DFT results

CaAlAsO (P6₃mc, no. 186) was studied in DFT-PBEsol, where its ΔHf equals -1.88 eV/atom.
Within DFT-PBEsol, Ag₈Cu (C2/m, no. 12) is found to have a ΔHf of 0.03 eV/atom.
MoPdSe₄ (P2₁/c, no. 14) was studied in revTPSS (remark: doubtful: it includes the strain energy of another functional's geometry), where its ΔHf equals -0.24 eV/atom.
Within DFT-PBEsol, ordered Sr₀.₅Ca₀.₅F (R-3m, no. 166) is found to have a ΔHf of -2.90 eV/atom.
ordered AlAs₀.₇₅Sb₀.₂₅ (Cm, no. 8) was studied in PET-OMAD-S+D3(BJ) (machine-learned potential), where its ΔHf equals -0.25 eV/atom.
Al₂InGaTeSe₃ (Pm, no. 6) was studied in rev-vdW-DF2, where its ΔHf equals -0.54 eV/atom.
Within MS1, CaPtAl (P-62m, no. 189) (remark: doubtful: it includes the strain energy of another functional's geometry) is found to have a ΔHf of -0.89 eV/atom.
CrMnAl (I4mm) was studied in DFT-r2SCAN (remark: doubtful: it includes the strain energy of another functional's geometry), where its ΔHf equals -0.02 eV/atom.
Within DFT-PBEsol, Ta2NbCN2 (P3m1) is found to have a ΔHf of -1.00 eV/atom.
BaMgAu₂Al₂ (P-3m1, no. 164) was studied in DFT-r2SCAN, where its ΔHf equals -0.63 eV/atom.
LiInMn₄Rh₆ (I4/mmm, no. 139) was studied in optB88-vdW (remark: doubtful: it includes the strain energy of another functional's geometry), where its ΔHf equals -0.20 eV/atom.
BaAlGaO₄ (P6₃, no. 173) was studied in LAK (remark: doubtful: it includes the strain energy of another functional's geometry), where its ΔHf equals -2.96 eV/atom.
Within WC, Sr₄Ir₄Ga₂SiGe (I4mm, no. 107) (remark: doubtful: it includes the strain energy of another functional's geometry) is found to have a ΔHf of -0.60 eV/atom.
Within DFT-HSE06, wolframite-type InNbO₄ is found to have a ΔHf of -2.39 eV/atom.
Within r2SCAN-L, PdAg (P-6m2) is found to have a ΔHf of -0.07 eV/atom.
Within DFT-r2SCAN, Hf2TaNb3W2Si4 (Pm) is found to have a ΔHf of -0.53 eV/atom.
NiSeS (P2₁3, no. 198) was studied in DFT-HSE06 (remark: doubtful: it includes the strain energy of another functional's geometry), where its ΔHf equals -0.19 eV/atom.
ordered Mg₀.₂₅Zn₀.₇₅Pd (P4/mmm, no. 123) was studied in DFT-PBEsol, where its ΔHf equals -0.62 eV/atom.
SrGe₂IBr₅ (Cm, no. 8) was studied in r2SCAN+rVV10, where its ΔHf equals -1.30 eV/atom.
Within TM, Ta₂NbVO₁₀ (P-4m2, no. 115) is found to have a ΔHf of -2.64 eV/atom.
Within r2SCAN+SOC, Pt₂ZnGa₂ (P-3m1, no. 164) is found to have a ΔHf of -0.60 eV/atom.
Within DFT-PBEsol, monoclinic GdNbO₄ is found to have a ΔHf of -3.21 eV/atom.
MgCdZn4P4 (C2/m) was studied in DFT-HSE06 (remark: doubtful: it includes the strain energy of another functional's geometry), where its ΔHf equals -0.30 eV/atom.
Within DFT-PBEsol, Mg8SiGe3 (Pm-3m) is found to have a ΔHf of -0.25 eV/atom.